Calculated properties

SnGe5Si2 (R3m, #160), neutral Ge vacancy (site 2 of 5), supercell of 32 atoms; TPSS; near-Fermi-level density of states (DOS, window half-width ≈ 0.4 eV): 0.180 states/eV per atom
V2W2MoC3N2 (Cm, #8), S atom occupying a C lattice site (next to 2 Mo, 1 V and 3 W), 16.7% S-doped; PBEsol; near-Fermi-level density of states (DOS, window half-width ≈ 0.4 eV): 0.242 states/eV per atom
TaMoS2Se2 (P-6m2), Bi substituting for Ta, 1 in 4; PBE+D3(BJ); near-Fermi-level density of states (DOS, window half-width ≈ 0.4 eV): 0.235 states/eV per atom
tungsten aluminum carbide W3AlC2 (P63/mmc, #194); PBEsol; near-Fermi-level density of states (DOS, window half-width ≈ 0.4 eV): 0.650 states/eV per atom
tungsten niobium carbide W2NbC3 (Cm, #8); PBE; near-Fermi-level density of states (DOS, window half-width ≈ 0.4 eV): 0.379 states/eV per atom
zirconium titanium selenide ZrTiSe4 (P2/m, #10), +2.4% biaxial strain in the (100) plane; r2SCAN; near-Fermi-level density of states (DOS, window half-width ≈ 0.4 eV): 0.162 states/eV per atom
CuAl2-type CrSb2, neutral Sb vacancy, supercell of 24 atoms; r2SCAN; near-Fermi-level density of states (DOS, window half-width ≈ 0.4 eV): 0.569 states/eV per atom; spin polarization near the Fermi level: 8.47 %; cell spin magnetic moment: 22.34 μ_B; highest spin magnetic moment among all atomic sites: 3.134 μ_B
PdSe2 (Pbca), neutral Se-on-Pd antisite, 24-atom cell; optB88-vdW; near-Fermi-level density of states (DOS, window half-width ≈ 0.4 eV): 0.526 states/eV per atom